Simulation summary

Crystal & Space group & System & Method & Computed band gap [eV] & observed \\
\hline
Y2TeS & P63/mmc & (11-20) surface, 4.0 Å film & r²SCAN+SOC & 0.00 & - \\
CoNiAs & No. 216 & - & hybrid DFT (HSE06) & 0.00 & - \\
La2PtCuGe4(010) surface & No. 38 & 10.9 Å slab & DFT (r2SCAN) & 0.00 & - \\
LaY5Sb6(010) surface & No. 12 & 6.5 Å slab & DFT (LDA) & 0.00 & - \\
Y2RuNi(110) surface & No. 225 & 9.5 Å slab & r²SCAN+rVV10 & 0.00 & - \\
UOs2(10-10) surface & No. 194 & 4.7 Å slab & hybrid DFT (HSE06) & 0.00 & - \\
Hf5TiMo2N8 & No. 10 & - & DFT (PBEsol) & 0.00 & - \\
Ca2IrPdZn(100) surface & No. 44 & 6.2 Å slab & hybrid DFT (HSE06) & 0.00 & - \\
Au2Al(010) surface & No. 36 & 8.9 Å slab & hybrid DFT (HSE06) & 0.00 & bulk Au2Al (phase not stated): band gap 0 eV (metallic, no gap) \\
RuAl8 & - & slab cut parallel to the (100) plane, approximately 13 Å thick, {110} in cubic notation, with cobalt replacing the outermost aluminum & hybrid DFT (HSE06) & 0.00 & - \\
NdSF & No. 129 & - & hybrid DFT (HSE06) & 2.08 & optical gap 2.6 eV (tetragonal, PbFCl type, diffuse reflectance) \\
SrNa2SeS & No. 12 & - & BEEF-vdW & 2.64 & - \\
Ca2PdAu & - & (110) film, about 10 Å thick, with Ba for the outermost Ca & hybrid DFT (HSE06) & 0.00 & - \\
Co8Li3ZnGe4 & No. 139 & - & hybrid DFT (HSE06) & 0.00 & - \\
Ce4S5O3 & No. 215 & - & hybrid DFT (HSE06) & 1.64 & - \\
Y2Sc2CSb2(100) surface & No. 139 & 11.1 Å slab & HSEsol & 0.00 & - \\
PdAu2Sn4(010) surface & No. 12 & 4.2 Å slab & hybrid DFT (HSE06) & 0.00 & - \\
MgCd2Se2Te(11-20) surface & No. 156 & 8.7 Å slab & DFT (r2SCAN) & 2.10 & - \\
MoIr2Al & No. 123 & - & HISS & 0.00 & - \\
Ba2Y2Bi2S & I4/mmm & (100) surface, 12.9 Å film & r²SCAN+SOC & 0.00 & - \\
SnSeTe & No. 5 & - & GW (G0W0@r²SCAN) & 0.91 & - \\
Nb2CN & No. 44 & - & hybrid DFT (HSE06) & 0.00 & - \\
Sc2ZrN3 & - & slab cut parallel to the (001) plane, approximately 10 Å thick, {110} in cubic notation, with yttrium replacing the outermost scandium & HISS & 0.00 & - \\
NaSnBr3 & No. 36 & - & hybrid DFT (HSE06) & 3.02 & - \\